First-principles data

Within r²SCAN, O vacancy (V_O) in an MIM stack of monoclinic HfO2(010) with TiN(001) electrodes, 7.5 more O atoms/nm² (interface 1, m-HfO2 side, 4.1 Å from the electrode's surface plane, site bonded to 3 Hf, 9.4×10¹³ /cm²) (remark: one site in one model; the defect moves or rebonds away from this site; includes another atom's leaving its site; only metastable here; includes a wider rearrangement of the stack; not checked against measurements) is found to have a defect formation energy at the electrode Fermi level, referenced to O2 molecules of 1.95 eV, a ΔE for O scavenging from this site into an inner N site of the electrode, displaced N towards or into the interface (negative if favourable) of 1.26 eV, a reaction energy for O scavenging from this site by an existing N vacancy in the electrode (negative = exothermic) of -3.23 eV and an interface segregation energy of O from this site, nearer interface (negative if favourable) of -0.35 eV.